First-principles data

Crystal, Symmetry, System, Method, Remark, Result
Al2Nb2Ti3, R-3m, -, LDA, -, density of states within about 0.2 eV of the Fermi level 1.158 states/eV per atom
Zn10S2TeSe7, P1, far pair, r²SCAN+SOC, doubtful: it includes the strain energy of another functional's geometry, interaction energy of the pair (negative for attraction) -0.035 eV
Y5Si3, P6_3/mcm, "Na_{Y} (15-fold site), 1/20 substitution", r²SCAN+SOC, -, substitution energy 1.74 eV
Sc2MgB6(10-10) surface, P6/mmm, 9.3 Å thin film, HSEsol, doubtful: it includes the strain energy of another functional's geometry, surface energy 3.31 J/m2
CoPdNi2, I-4m2, "(100) surface, 3.6 Å film", EAM (force field), -, surface energy 1.81 J/m2
Pd2S3, Pmmn, "H_{i}×, 30-atom supercell, Pd-rich conditions", HSE06+D3(BJ), doubtful: it includes the strain energy of another functional's geometry, formation energy 1.45 eV
NiAgCu2, P4/mmm, "neutral Cu vacancy, 32-atom cell", BLYP, -, density of states within about 0.4 eV of the Fermi level 0.748 states/eV per atom
GeSi4C4Sn, Cm, "Ga_{Ge}, 1/5 substitution", LDA, -, density of states within about 0.4 eV of the Fermi level 0.095 states/eV per atom
BiCaSbO6, P312, -, HSE06, -, hole mass (harmonic mean over directions) 3.910 m_e; energy of mixing from CaBi2O6 and CaSb2O6 in the P-31m structure 4.376 meV/atom
Zn2PtTa(110) surface, P4mm, 6.0 Å thin film, PBEsol, -, density of states within about 0.2 eV of the Fermi level 0.481 states/eV per atom
Pt2YB, P3_212, "Ir_{Pt}, 1/18 substitution", r2SCAN, -, computed gap between filled and empty levels 0.000 eV
Cr4W(110) surface, I4/m, 9.2 Å thin film, r2SCAN, -, work function 3.86 eV
ordered Ga0.4Al0.6P, Cm, -, WC, -, onset of strong absorption (10 per μm) 2.923 eV; reflectance at 589 nm 31.64 %; refractive index at 589 nm 3.571; extinction coefficient at 589 nm 0.009; refractive index at 193 nm 1.196; extinction coefficient at 193 nm 2.754
ZnPd9Zr2, P4/mmm, "Sc_{Zr}, 1/4 substitution", LDA, -, density of states within about 0.4 eV of the Fermi level 0.573 states/eV per atom
In5Te2SeS2, R-3m, -, HSE06, doubtful: it includes the strain energy of another functional's geometry, formation energy -0.38 eV/atom
NiRu2Mo, Imm2, -, r²SCAN+rVV10, -, computed band gap 0.00 eV
FeZr2Sc, P4mm, "V_{Zr}× (14-fold site), cell size N_atoms = 32", HSE06, -, density of states within about 0.4 eV of the Fermi level 0.612 states/eV per atom
Rh2KP2(101) surface, I4/mmm, 7.4 Å thin film, PBEsol, -, density of states within about 0.2 eV of the Fermi level 0.688 states/eV per atom
CaRh3O4, Pm-3n, "neutral Ca-on-Rh antisite, 32-atom cell, from the pure elements", HSE06, doubtful: it includes the strain energy of another functional's geometry, formation energy -2.54 eV
NbNi4, Imma, "(001) surface, 18.3 Å film", MGGAC, -, density of states within about 0.2 eV of the Fermi level 0.637 states/eV per atom
PbCs2Cl2At2(100) surface, I4/mmm, 14.1 Å thin film, PBEsol, -, computed smallest direct gap 2.251 eV
Al6NP3As2, Pm, -, GFN1-xTB (tight binding), -, volume 19.8 Å³/atom
SrHfO3, Cmcm, "Y substituting for Sr (8-fold site), 1 in 8", r²SCAN+SOC, -, substitution energy 1.66 eV
GaPd2Mg, P6_3/mmc, "Ge_{Ga}, 1/8 substitution", optPBE-vdW, -, density of states within about 0.4 eV of the Fermi level 0.395 states/eV per atom